{"formula": "La₆AuGa", "sg": "I4/mmm", "xc": "DFT (r2SCAN)", "nearest neighbours (La–Au) [Å]": 3.26, "nearest neighbours (La–Ga) [Å]": 3.26, "nearest neighbours (La–La) [Å]": 3.34}
{"formula": "N₂O₄ (dinitrogen tetroxide)", "sg": "P2₁/c", "xc": "r2SCAN+rVV10", "nearest neighbours (N–O) [Å]": 1.18}
{"formula": "Ni3IrGe4", "sg": "Pm", "xc": "DFT (r2SCAN)", "nearest neighbours (Ni–Ge) [Å]": 2.32, "nearest neighbours (Ir–Ge) [Å]": 2.40}
{"formula": "tetragonal pentatantalum trisilicide", "xc": "DFT (r2SCAN)", "nearest neighbours (Si–Si) [Å]": 2.39, "nearest neighbours (Ta–Si) [Å]": 2.56}